Task: estimate the HISS result for a Ge dangling bond (backed by three Ge) with added F near the interface of GeO2 on Ge(001) (model 2) (2.3 Å into the Ge from interface 1) (remark: one site in one model; the site was built around H, so may be tight; a lower structure may be missing; not checked against measurements).
Answer: passivation reaction energy referenced to molecular F2 (EF at Ge mid-gap, negative = exothermic) -3.90 eV and ΔE_rxn for passivation (HF in, 1/2 H2 out, EF at Ge midgap, neg. = exothermic) -0.86 eV

Task: estimate the hybrid DFT (HSE06) result for the Ge dangling bond backed by Si_2Ge, with added F, in the interface region of SiO2 on a strain-relaxed Si0.5Ge0.5(001) substrate (0.6 Å into the Si0.5Ge0.5 from interface 2) (remark: one site in one model; the site was built around H, so may be tight; a lower structure may be missing; not checked against measurements).
Answer: passivation reaction energy relative to F2 molecules, with the Fermi level at Si0.5Ge0.5 midgap (negative if exothermic) -3.82 eV and HF-based passivation reaction energy with 1/2 H2 by-product (negative if exothermic), Fermi energy at mid-gap of Si0.5Ge0.5 -0.91 eV

Task: estimate the hybrid DFT (HSE06) result for the (V_O + F) complex near the SiO2/4H-SiC interface, polar faces (2.6 Å into the amorphous SiO2 from interface 1, the Si face, (0001), of 4H-SiC against SiO2) (remark: one site in one model; not checked against measurements).
Answer: passivation reaction energy referenced to F2 molecules, with the Fermi level at midgap of 4H-SiC (negative = exothermic) -4.15 eV and ΔE_pass for HF → 1/2 H2 passivation (exothermic < 0), EF at midgap of 4H-SiC -1.24 eV

Task: estimate the DFT (r2SCAN) result for an O vacancy with added F near the interface of amorphous HfO2 on amorphous Al2O3 (1.9 Å into the amorphous HfO2 from interface 1) (remark: one site in one model; the defect moves or rebonds away from this site; a lower structure may be missing; a nearby site is lower; a lower state of another sort isn't counted; not checked against measurements).
Answer: defect passivation energy, F2 molecule reference, mid-gap Fermi level of amorphous HfO2 (negative = energy released) -4.01 eV and ΔE of the reaction defect + HF → passivated defect + 1/2 H2 at EF = midgap of amorphous HfO2 (ΔE < 0 exothermic) -1.19 eV